First-principles data

When diffusion of interstitial gallium in corundum Al2O3 (charge state +1) is calculated with r²SCAN, the migration barrier (in all three dimensions) is 1.84 eV.